Calculated properties

bare Ru(0001) slab, reaction [C5H6O2]H* + TiCl4 → [C5H6O2]TiCl3* + HCl at a full inhibitor layer of acetylacetone (enol) (bound by Hacac → C5H7O2* + ½ H2; 2.5 per nm²), 1.57 nm² supercell, gas pressure 10 Pa by transition-state theory on optB88-vdW//r2SCAN+rVV10 (remark: not checked against measurements; from a constrained structure, not a true saddle; the top may be a constrained point on the way into the layer; with estimated vibrations) => Arrhenius Ea of the reaction from the adsorbed state at 250 °C 0.24 eV, log10 of the rate constant from the adsorbed state in s⁻¹ at 250 °C 10.8, log10 of the reactive sticking probability at 250 °C -1.0
Co4 cluster on Rh(111), without surface reaction by DFT (PBEsol) (remark: the same calculation in r2SCAN+rVV10 missed its lab check) => energy of the heaped or upright form less the flat-lying form 1.00 eV
c-BN, point defect C_B by r2SCAN with HSE06 band edges (remark: a charge may not be stable; the host's gap may be too narrow; this method missed its lab check) => transition level ε(0/+1) measured from the VBM 5.22 eV, donor ionization energy (0/+1) 0.57 eV, acceptor ionization energy (-1/0) 5.26 eV, transition level ε(-1/0) measured down from the CBM 0.53 eV
α-Al₂O₃ [R3̄c, rhombohedral], point defect Si_Al, charge state -1, free-carrier scattering neglected, directionally averaged by r2SCAN + T-matrix and Boltzmann transport (remark: this method missed its lab check on dopants that give free carriers; the defect's scattering is probably a little low) => lattice thermal conductivity κL (300 K, 1e17 defects/cm³) 39.5 W m⁻¹ K⁻¹, κL at 300 K with 1 × 10¹⁸ defects/cm³ 39.3 W m⁻¹ K⁻¹, κ_lat(300 K) at a defect concentration of 1×10¹⁹ cm⁻³ 37.6 W m⁻¹ K⁻¹, lattice thermal conductivity at 300 K for a defect concentration of 1 × 10²⁰ cm⁻³ 28.4 W m⁻¹ K⁻¹, κ_lat(300 K) at a defect concentration of 1×10²¹ cm⁻³ 13.8 W m⁻¹ K⁻¹